DFT results

[r2SCAN] TiAl3 (titanium trialuminide) (I4/mmm), interstitial O (O_i) diffusion, at the highest saddle for diffusion within the (001) plane, O next to 3 Al and 1 Ti: nearest O–Al separation = 1.77 Å, nearest O–Ti separation = 1.99 Å, shortest distance from O to any Al site of the undistorted host lattice = 1.46 Å, jump length λ of the oxygen atom = 1.53 Å
[r2SCAN] O (interstitial) at a grain boundary in NiAl (CsCl prototype, asymmetric Σ75, (3 -4 0)/(2 -11 10), 52.2°), site ranked 17 of 141 from the most stable by a learned potential, 0.81 solute atoms per nm² (remark: may depend on the cell's size): shortest O-Al contact = 1.79 Å, Voronoi volume of the O solute = 10.0 Å3
[r2SCAN] RhAl (rhodium aluminide) (Pm-3m), O interstitial, most stable site, O next to 2 Al: nearest O–Al separation = 1.72 Å, shortest distance from O to any Al site of the undistorted host lattice = 1.49 Å
[r2SCAN] O impurity in the coherent twin boundary (Σ3 [1-10](111) symmetric tilt) of FCC Al, interstitial, 2.89 solute atoms per nm² (remark: the solute's site lies off the boundary plane): shortest O-Al contact = 1.86 Å, solute-induced expansion normal to the boundary (relative to the clean boundary) = 0.09 Å
[r2SCAN] NbAl3 (niobium trialuminide) (I4/mmm), interstitial O (O_i) diffusion, at the highest saddle for diffusion in three dimensions, O next to 3 Al and 2 Nb: nearest O–Al separation = 1.73 Å, nearest O–Nb separation = 2.13 Å, shortest distance from O to any Al site of the undistorted host lattice = 1.39 Å, jump length λ of the oxygen atom = 1.51 Å
[r2SCAN] interstitial O at the asymmetric 31° grain boundary (-5 -3 4)/(-3 2 1) in θ-CuAl2, site ranked 29 of 88 from the most stable by a learned potential, 0.91 solute atoms per nm²: shortest O-Al contact = 1.84 Å, Voronoi volume of the O solute = 10.9 Å3
[r2SCAN] O solute at the 52.2° asymmetric Σ75 (3 -4 0)/(2 -11 10) boundary in RuAl (CsCl structure), lowest arrangement found, 1.5 solute atoms per nm²: shortest O-Al contact = 1.78 Å, mean QTAIM charge of the O solute atoms = -1.55 e, mean Voronoi cell volume of solute O = 11.2 Å3